Computed values

DFT (r2SCAN) run on UFeAs2 in P4/nmm, No. 129, (100)-oriented surface, 3.9 Å thick layer (remark: doubtful) finished: net magnetic moment μ = 0.23 μB per atom
DFT (LDA) run on Co3Ni in Pm-3m, No. 221, (111)-oriented surface, 6.0 Å thick layer finished: net magnetic moment μ = 1.42 μB per atom
DFT-PBEsol run on MoCo2Pt, thin (100)-oriented layer, ~7 Å thick, outermost Co replaced by Ir finished: net magnetic moment μ = 0.28 μB per atom
BEEF-vdW run on EuCuOSe in P4/nmm, (100) surface, 5.9 Å film finished: net magnetic moment μ = 1.56 μB per atom
hybrid DFT (HSE06) run on HfNbMnCo in F-43m, No. 216, (110)-oriented surface, 8.7 Å thick layer finished: net magnetic moment μ = 0.71 μB per atom
TM run on CrRh2, thin (001)-oriented layer, ~11 Å thick finished: net magnetic moment μ = 0.59 μB per atom
DFT (LDA) run on UCuSb2 in P4/nmm, (100) surface, 4.3 Å film finished: net magnetic moment μ = 0.43 μB per atom
DFT (r2SCAN) run on RuNi2Cu in R3m, No. 160, (11-20)-oriented surface, 5.1 Å thick layer (remark: doubtful) finished: net magnetic moment μ = 0.73 μB per atom
DFT (r2SCAN) run on Fe2Hf3Si4 in C2/m, No. 12, (010)-oriented surface, 7.8 Å thick layer finished: net magnetic moment μ = 0.42 μB per atom
HSE12 run on AgNiO2 in C2/c, No. 15 finished: net magnetic moment μ = 0.25 μB per atom
hybrid DFT (HSE06) run on MnCo4Ni4 in I4/mmm, No. 139, (100)-oriented surface, 11.1 Å thick layer finished: net magnetic moment μ = 1.66 μB per atom
DFT (r2SCAN) run on HfV3Bi2 in Cmcm, No. 63 (remark: doubtful) finished: net magnetic moment μ = 0.14 μB per atom
HISS run on FePd2Cu in I4/mmm (remark: doubtful: the cells may be in different spin or electronic states, so their differences needn't come from the stated change) finished: net magnetic moment μ = 1.04 μB per atom
DFT (r2SCAN) run on Ti4TaCo5 in P4/mmm, No. 123, (110)-oriented surface, 8.2 Å thick layer (remark: doubtful) finished: net magnetic moment μ = 0.25 μB per atom
DFT (r2SCAN) run on ZrMnGe2 in P4/nmm, No. 129 (remark: doubtful) finished: net magnetic moment μ = 0.61 μB per atom
DFT (r2SCAN) run on NbCrS5 in P2_1/m, No. 11, free-standing 2D crystal, 2-layer finished: net magnetic moment μ = 0.37 μB per atom
DFT (LDA) run on CaFeIrP2 in I-4m2, No. 119, (100)-oriented surface, 3.9 Å thick layer (remark: doubtful: the cells may differ in a second way, such as a distortion that only some of them made, so their differences needn't come from the stated change) finished: net magnetic moment μ = 0.38 μB per atom
vdW-DF-C09 run on Zr4CoAg in P4/mmm, No. 123, (110)-oriented surface, 9.0 Å thick layer finished: net magnetic moment μ = 0.00 μB per atom
DFT (LDA) run on NiAgCu3 in Cm, No. 8 finished: net magnetic moment μ = 0.00 μB per atom
DFT-PBEsol run on TiVO4 in C2/m, No. 12, (001)-oriented surface, 6.2 Å thick layer finished: net magnetic moment μ = 0.13 μB per atom
DFT (r2SCAN) run on Ca3Co4Ga2 in C2/m, No. 12, (001)-oriented surface, 7.7 Å thick layer finished: net magnetic moment μ = 0.68 μB per atom
DFT-PBEsol run on ordered Zr0.5Ti0.5Mn2, thin (10-10)-oriented layer, ~12 Å thick, outermost Mn replaced by Cr finished: net magnetic moment μ = 0.06 μB per atom
DFT-PBEsol run on Mn2Co3Al in Cmmm, (010) surface, 17.8 Å film finished: net magnetic moment μ = 1.36 μB per atom
DFT-PBEsol run on ErCu2Si2 in I4/mmm, No. 139, (100)-oriented surface, 7.8 Å thick layer finished: net magnetic moment μ = 0.52 μB per atom